Computed values

Compound; Symmetry; Theory; Result
KEuMo2O8; P-1; HSE06 hybrid DFT; calculated minimum direct energy gap 2.96 eV
Ta3CrAl2C2; P3m1, #156; r2SCAN meta-GGA; "interband imaginary permittivity ε″ at 3 eV 15; interband imaginary permittivity ε″ at 5 eV 12"
Sc2RhGa5; I4/mmm, #139; r2SCAN meta-GGA; "width of the photon-energy range with hyperbolic dispersion 0.00 eV; average interband ε₂ between 800 and 2500 nm 45"
SbHSF10; P21/c, #14; r2SCAN+rVV10; calculated band gap Eg 6.0 eV
RuPd2In3; P4/mmm, #123; r2SCAN meta-GGA; bulk resistivity times mean free path along the axis where the product is largest 15.1 ×10⁻¹⁶ Ω m²
La2SeS2; Cmc21, #36; r2SCAN+rVV10; "elastic constant C44 32.5 GPa; elastic constant C55 29.0 GPa; elastic constant C66 31.1 GPa"
C4H6MnO6; P212121, #19; r2SCAN+U+rVV10; formation energy per atom -1.0 eV/atom
LiLaTl2; Fm-3m, #225; r2SCAN meta-GGA; "reflectance trough wavelength 520 nm; reflectivity at the dip 57 %"